Computed values

Sn3CGe2 (I-4m2)
functional: r²SCAN
D(E) averaged from about 0.2 eV below to about 0.2 eV above E_F: 0.101 states/eV per atom